## wurtzite ZnO (space group P63mc), Ag on Zn's site next to N on O's site, charge +2, spin 1, about Cs symmetry, nucleus: Zn with 3 O at 1.91 to 1.93 Å and 1 N at 2.05 Å, 2.05 Å from the atom with the most spin
DD-PBE0 on HSE06 geometries results
quadrupole coupling constant of ⁶⁷Zn: 35.3 MHz
N↑ − N↓ in the atom's Voronoi cell: 0.049 electrons